ZrS (P4/nmm, No. 129), +1.6% (110) biaxial strain, out-of-plane dimension fixed; optB88-vdW; density of states within about 0.2 eV of the Fermi level: 0.735 states/eV per atom; energy relative to the unstrained cell: 8.330 meV/atom; mean in-plane stress, positive in tension: 4.447 GPa